trigonal SiAs4Te7 (space group P-3m1) by HSE06 + spin-orbit coupling => intrinsic thermopower at 300 K -9 uV/K, intrinsic thermopower at 600 K -51 uV/K
Ge/a-Al0.7Si0.3O1.65 interface by r²SCAN (remark: a learned potential made the glass; this method failed its lab check) => dielectric layer mass density 2.523 g/cc, ε_∞ of the gate dielectric 2.377
orthorhombic MgHf2O5 (space group Cmcm), Hf on the Mg site (HfMg), growth conditions giving the lowest defect formation energy by r²SCAN with HSE06 band edges => defect formation energy at the valence band maximum (q = +2) -8.73 eV, defect formation energy at the valence band maximum (q = +1) -3.21 eV, defect formation energy at the valence band maximum (q = 0) 1.94 eV, defect formation energy at the valence band maximum (q = -1) 7.32 eV, defect formation energy at the valence band maximum (q = -2) 12.91 eV, defect formation energy at the valence band maximum (q = -3) 19.09 eV
cubic ZrCoCuIn (space group F-43m) by r²SCAN + spin-orbit coupling => magnetic anisotropy energy density -0.052 MJ/m³, magnetic anisotropy ΔE -0.021 meV per magnetic atom